formula	case	functional	remark	result
a-SiO2 (4.1 OH/nm²)	reaction [C4H9O3P]H* + HfCp2Me2 → [C4H9O3P]Hf(C5H5)2Me* + CH4 (HfCp2Me2 = bis(cyclopentadienyl)dimethylhafnium) at a full inhibitor layer of butylphosphonic acid (bound by BuPO3H2 + OH* → PC4H10O3* + H2O; 3.4 per nm²), less one molecule per cell,, simulation cell cross-section 1.45 nm²	r2SCAN+rVV10	one patch of a glass that a learned potential made; the slab has a lower form	Bader charge on the reacting O atom in the transition state -1.48 e; Bader charge on the reacting H atom in the transition state 0.65 e; Bader charge on the reacting Hf atom in the transition state 2.19 e; Bader charge on the reacting C atom in the transition state -0.51 e
amorphous HfO2 with 6.7 OH per nm²	reaction O-H* + HfCl4 → O-HfCl3* + HCl at a full inhibitor layer of 2,2,6,6-tetramethyl-3,5-heptanedione (enol) (bound by Hthd + OH* → C11H19O2* + H2O; 1.7 per nm²), 1.19 nm² cell	r2SCAN+rVV10	a surface atom is drawn up, over an unknown barrier; an unconfirmed saddle; one patch of a glass that a learned potential made	Bader charge on the reacting O atom in the transition state -1.26 e; Bader charge on the reacting H atom in the transition state 0.35 e; Bader charge on the reacting Hf atom in the transition state 2.45 e; Bader charge on the reacting Cl atom in the transition state -0.37 e
a-Al2O3 (7.2 OH/nm²)	reaction SiMe3(NMe2) → SiMe3* + NMe2* (SiMe3(NMe2) = (dimethylamino)trimethylsilane), simulation cell cross-section 1.11 nm²	r2SCAN+rVV10	one patch of a glass that a learned potential made; the slab has a lower form	Bader charge on the reacting O atom in the transition state -1.57 e; Bader charge on the reacting Al atom in the transition state 2.58 e; Bader charge on the reacting Si atom in the transition state 2.95 e; Bader charge on the reacting N atom in the transition state -1.39 e